Calculated properties

Calculations on Si: silicon with 1 As added and 2 Si removed, structure c27df4 with PBEsol yield an E_rel (start = 0) of -0.69 eV.